[r²SCAN] AgCo₅S₈ [F4̄3m, no. 216]: real part of the dielectric function at 633 nm = 9.6, imaginary permittivity ε″ at 633 nm = 13